{"formula": "amorphous gallium zinc oxide with an atomic Ga:Zn ratio of 2:1", "case": "Ga atom (bonded to 3 O and 1 H; to 4 O without the defect; 1.73 Å from the defect) at an O vacancy holding two H (charge 0; as two H on metals; the missing O was bonded to 3 Ga; nearest metals Ga at 1.8 Å, Ga at 2.1 Å, Ga at 2.2 Å, Zn at 3.4 Å and Ga at 3.5 Å)", "xc": "HSE06 on r2SCAN geometries", "remark": "such values missed their lab check; a learned potential made the glass", "⁷¹Ga NMR quadrupolar coupling parameter C_Q [MHz]": 29.4}
{"formula": "amorphous gallium zinc oxide with an atomic Ga:Zn ratio of 5:1", "case": "Ga atom (bonded to 5 O; 3.84 Å from the defect) at an O vacancy holding one H (charge +1; as H on metal; the missing O was bonded to 2 Ga and 1 Zn; nearest metals Ga at 1.6 Å, Zn at 2.3 Å, Ga at 2.8 Å, Ga at 2.8 Å and Ga at 3.2 Å)", "xc": "LAK on r2SCAN geometries", "remark": "such values missed their lab check; a learned potential made the glass", "⁷¹Ga NMR quadrupolar coupling parameter C_Q [MHz]": -11.2}
{"formula": "amorphous In-Ga-Zn oxide (In:Ga:Zn = 1:4:1)", "case": "Ga atom (bonded to 4 O; 3.94 Å from the defect) at interstitial H (charge +1; as a hydroxyl; nearest metals Ga at 2.4 Å, In at 2.7 Å, Ga at 3.0 Å, Zn at 3.1 Å and Ga at 3.4 Å)", "xc": "LAK on r2SCAN geometries", "remark": "such values missed their lab check; a learned potential made the glass", "⁷¹Ga NMR quadrupolar coupling parameter C_Q [MHz]": 17.2}
{"formula": "amorphous oxide with a metal composition of In:Ga:Zn = 3:2:1", "case": "Ga atom (bonded to 5 O; 2.65 Å from the defect) at an O vacancy (charge 0; the missing O was bonded to 1 In, 2 Ga and 1 Zn; nearest metals In at 1.6 Å, Ga at 1.6 Å, Ga at 2.7 Å, Zn at 3.1 Å and Ga at 3.2 Å)", "xc": "HSE06 on r2SCAN geometries", "remark": "such values missed their lab check; a learned potential made the glass; the structure isn't a minimum in HSE06", "⁷¹Ga NMR quadrupolar coupling parameter C_Q [MHz]": 28.2}
{"formula": "Ga2O3 in the amorphous phase", "case": "Ga atom (bonded to 5 O and 1 H; to 5 O without the defect; 1.90 Å from the defect) at interstitial H (charge -1; as H on metal; nearest metals Ga at 1.6 Å, Ga at 1.9 Å, Ga at 2.9 Å, Ga at 3.0 Å and Ga at 3.4 Å)", "xc": "r2SCAN", "remark": "such values missed their lab check; a learned potential made the glass; usually not the lowest form at this charge; includes a lasting rearrangement of the glass", "⁷¹Ga NMR quadrupolar coupling parameter C_Q [MHz]": -20.1, "EFG asymmetry parameter η": 0.72}
{"formula": "amorphous indium gallium oxide with an atomic In:Ga ratio of 1:2", "case": "Ga atom (bonded to 4 O at 1.77 to 1.92 Å), defect-free, quenched sample 8", "xc": "r2SCAN", "remark": "such values missed their lab check; a learned potential made the glass", "⁷¹Ga NMR quadrupolar coupling parameter C_Q [MHz]": 22.5, "EFG asymmetry parameter η": 0.71}
{"formula": "amorphous indium gallium oxide with an atomic In:Ga ratio of 1:5", "case": "Ga atom (bonded to 4 O at 1.87 to 1.90 Å), defect-free, quenched sample 4", "xc": "r2SCAN", "remark": "such values missed their lab check; a learned potential made the glass", "⁷¹Ga NMR quadrupolar coupling parameter C_Q [MHz]": -17.0, "EFG asymmetry parameter η": 0.76}
{"formula": "amorphous indium gallium oxide with an atomic In:Ga ratio of 2:1", "case": "Ga atom (bonded to 5 O; 3.32 Å from the defect) at an O vacancy (charge 0; the missing O was bonded to 2 In and 1 Ga; nearest metals Ga at 1.5 Å, In at 1.9 Å, In at 2.4 Å, In at 3.2 Å and Ga at 3.3 Å)", "xc": "r2SCAN", "remark": "such values missed their lab check; a learned potential made the glass", "⁷¹Ga NMR quadrupolar coupling parameter C_Q [MHz]": 6.5, "EFG asymmetry parameter η": 0.57}
{"formula": "amorphous oxide with a metal composition of In:Ga:Zn = 4:2:3", "case": "Ga atom (neighbours O at 1.82, 1.87 and 1.89 Å; H at 1.58 Å; nearest metal Zn at 3.20 Å; 1.58 Å from the defect) at an O vacancy with one H 3.4 Å away (charge -1; as H on metal; the missing O was bonded to 1 In, 1 Ga and 2 Zn; the metals nearest to the vacant site are In at 1.4 Å, In at 2.1 Å, In at 2.1 Å, Zn at 3.0 Å and Ga at 3.4 Å)", "xc": "HSE06 on r2SCAN geometries", "remark": "such values missed their lab check; a learned potential made the glass; metals trap two of the electrons, and in HSE06 such forms are almost never as stable as charge +1", "⁷¹Ga NMR quadrupolar coupling parameter C_Q [MHz]": 17.6, "EFG asymmetry parameter η": 0.67}
{"formula": "amorphous In-Ga-Zn oxide (In:Ga:Zn = 1:2:1)", "case": "Ga atom (bonded to 4 O at 1.82 to 1.88 Å), defect-free, quenched sample 6", "xc": "r2SCAN", "remark": "such values missed their lab check; a learned potential made the glass", "⁷¹Ga NMR quadrupolar coupling parameter C_Q [MHz]": 14.1, "EFG asymmetry parameter η": 0.83}
{"formula": "amorphous gallium zinc oxide with an atomic Ga:Zn ratio of 1:5", "case": "Ga atom (bonded to 4 O at 1.84 to 1.86 Å), defect-free, quenched sample 3", "xc": "HSE06 on r2SCAN geometries", "remark": "such values missed their lab check; a learned potential made the glass", "⁷¹Ga NMR quadrupolar coupling parameter C_Q [MHz]": 13.8}
{"formula": "amorphous In-Ga-Zn oxide (In:Ga:Zn = 4:1:1)", "case": "Ga atom (bonded to 5 O; 3.87 Å from the defect) at an O vacancy with one H 4.1 Å away (charge -1; as H on metal; the missing O was bonded to 3 In and 1 Ga; the metals nearest to the vacant site are In at 1.6 Å, In at 1.7 Å, In at 2.5 Å, In at 3.3 Å and In at 3.4 Å)", "xc": "LAK on r2SCAN geometries", "remark": "such values missed their lab check; a learned potential made the glass; it may ionize in a larger cell; metals trap two of the electrons, and in HSE06 such forms are almost never as stable as charge +1", "⁷¹Ga NMR quadrupolar coupling parameter C_Q [MHz]": 14.5}
{"formula": "amorphous In-Ga-Zn oxide (In:Ga:Zn = 2:3:1)", "case": "Ga atom (bonded to 4 O at 1.83 to 1.88 Å) (the 4th highest in coupling of 5 such), defect-free, quenched sample 3", "xc": "HSE06 on r2SCAN geometries", "remark": "such values missed their lab check; a learned potential made the glass", "⁷¹Ga NMR quadrupolar coupling parameter C_Q [MHz]": 12.4}
{"formula": "amorphous gallium zinc oxide with an atomic Ga:Zn ratio of 1:1", "case": "Ga atom (bonded to 5 O; 4.00 Å from the defect) at interstitial H (charge -1; as H on metal; nearest metals Zn at 1.6 Å, Ga at 2.1 Å, Ga at 2.4 Å, Zn at 3.0 Å and Zn at 3.1 Å)", "xc": "r2SCAN", "remark": "such values missed their lab check; a learned potential made the glass; usually not the lowest form at this charge", "⁷¹Ga NMR quadrupolar coupling parameter C_Q [MHz]": -2.1, "EFG asymmetry parameter η": 0.41}
{"formula": "amorphous In-Ga-Zn oxide (In:Ga:Zn = 1:1:2)", "case": "Ga atom (with a share of the trapped electrons; neighbours O at 1.90, 1.92 and 1.93 Å; nearest metal Ga at 2.54 Å; 1.48 Å from the defect) at an O vacancy (charge 0; the missing O was bonded to 2 Ga and 1 Zn; nearest metals Ga at 1.5 Å, Ga at 1.7 Å, Zn at 2.0 Å, Zn at 3.5 Å and Ga at 3.6 Å)", "xc": "LAK on r2SCAN geometries", "remark": "such values missed their lab check; a learned potential made the glass", "⁷¹Ga NMR quadrupolar coupling parameter C_Q [MHz]": -22.9, "EFG asymmetry parameter η": 0.37}
{"formula": "a-InGaZnO4 cooled at a rate of 270 × 10¹² K/s", "case": "Ga atom (with a share of the trapped electrons; neighbours O at 1.84, 1.93 and 1.98 Å; nearest metal Zn at 2.71 Å; 1.69 Å from the defect) at an O vacancy holding one H (charge -1; as H on metal; the missing O was bonded to 1 In, 1 Ga and 2 Zn; nearest metals Ga at 1.7 Å, Zn at 1.9 Å, In at 2.1 Å, Zn at 2.2 Å and Zn at 3.4 Å)", "xc": "HSE06 on r2SCAN geometries", "remark": "such values missed their lab check; a learned potential made the glass; metals trap two of the electrons, and in HSE06 such forms are almost never as stable as charge +1", "⁷¹Ga NMR quadrupolar coupling parameter C_Q [MHz]": 22.4, "EFG asymmetry parameter η": 0.27}
{"formula": "amorphous In-Ga oxide (In:Ga = 1:1)", "case": "Ga atom (bonded to 5 O; 2.50 Å from the defect) at interstitial H (charge +1; as a hydroxyl; nearest metals In at 2.4 Å, Ga at 2.4 Å, Ga at 2.5 Å, In at 2.6 Å and In at 3.8 Å)", "xc": "r2SCAN", "remark": "such values missed their lab check; a learned potential made the glass", "⁷¹Ga NMR quadrupolar coupling parameter C_Q [MHz]": 11.5, "EFG asymmetry parameter η": 0.66}
{"formula": "amorphous oxide with a metal composition of In:Ga:Zn = 2:1:3", "case": "Ga atom (bonded to 5 O; 2.67 Å from the defect) at interstitial H (charge -1; as a hydroxyl; nearest metals Zn at 2.5 Å, Ga at 2.7 Å, Zn at 2.7 Å, In at 2.9 Å and In at 2.9 Å)", "xc": "r2SCAN", "remark": "such values missed their lab check; a learned potential made the glass; it may ionize in a larger cell; metals trap two of the electrons, and in HSE06 such forms are almost never as stable as charge +1; includes a lasting rearrangement of the glass; the sign means little, as η is near 1", "⁷¹Ga NMR quadrupolar coupling parameter C_Q [MHz]": -11.9, "EFG asymmetry parameter η": 0.96}
{"formula": "amorphous gallium zinc oxide with an atomic Ga:Zn ratio of 1:2", "case": "Ga atom (bonded to 4 O; 3.09 Å from the defect) at an O vacancy with one H 4.0 Å away (charge -1; as H on metal; the missing O was bonded to 1 Ga and 2 Zn; the metals nearest to the vacant site are Zn at 1.4 Å, Zn at 1.7 Å, Ga at 2.1 Å, Ga at 3.1 Å and Zn at 3.2 Å)", "xc": "LAK on r2SCAN geometries", "remark": "such values missed their lab check; a learned potential made the glass; metals trap two of the electrons, and in HSE06 such forms are almost never as stable as charge +1", "⁷¹Ga NMR quadrupolar coupling parameter C_Q [MHz]": -4.9}
{"formula": "amorphous oxide with a metal composition of In:Ga:Zn = 1:3:6", "case": "Ga atom (neighbours O at 1.82, 1.82 and 1.88 Å; H at 1.62 Å; nearest metal Zn at 2.85 Å; 1.62 Å from the defect) at an O vacancy holding one H (charge +1; as H on metal; the missing O was bonded to 1 Ga and 3 Zn; nearest metals Ga at 1.7 Å, Zn at 2.0 Å, Zn at 2.1 Å, Zn at 2.6 Å and Zn at 3.4 Å)", "xc": "LAK on r2SCAN geometries", "remark": "such values missed their lab check; a learned potential made the glass", "⁷¹Ga NMR quadrupolar coupling parameter C_Q [MHz]": 10.1, "EFG asymmetry parameter η": 0.25}
{"formula": "amorphous oxide with a metal composition of In:Ga:Zn = 1:3:2", "case": "Ga atom (neighbours O at 1.81, 1.83, 1.91 and 1.95 Å; nearest metal Zn at 2.96 Å; 3.86 Å from the defect) at interstitial H (charge +1; as a hydroxyl; nearest metals Ga at 2.3 Å, Ga at 2.4 Å, Zn at 2.5 Å, Zn at 2.9 Å and Ga at 3.1 Å)", "xc": "LAK on r2SCAN geometries", "remark": "such values missed their lab check; a learned potential made the glass; includes a lasting rearrangement of the glass; the sign means little, as η is near 1", "⁷¹Ga NMR quadrupolar coupling parameter C_Q [MHz]": -21.0, "EFG asymmetry parameter η": 0.95}